Simulation summary

Compound  Symmetry  Functional  Computed energy gap [eV]
ordered Ga0.75Al0.125In0.125P  Pm, No. 6  HSE06@PBE  2.1